Computed values

At the ωB97X-D3(BJ) level, the transition state of the gas-phase protolysis Ta(OH)2I3 + H2O → Ta(OH)3I2 + HI (singlet path, step 1 of 2) shows a H-I internuclear distance for the bond formed in going from reactants to products of 2.29 Å and a Mayer bond order of the new H–I bond made by the reaction of 0.24. At the ωB97X-D3(BJ) level, the reactant adduct in the vapor-phase protolysis step Hf(OH)I3 + H2O → Hf(OH)2I2 + HI (singlet spin state) shows a H-I internuclear distance for the bond formed in going from reactants to products of 2.86 Å and a Mayer bond order of the new H–I bond made by the reaction of 0.03.